Measurements on unstrained BaZrO3 (Pm-3m) find a static permittivity of 43 (ceramic, at 1 MHz). We ran PBE on cubic barium zirconate ((001)-plane biaxial strain: -0.75%) and found that its static dielectric constant ε_0 is 63.3.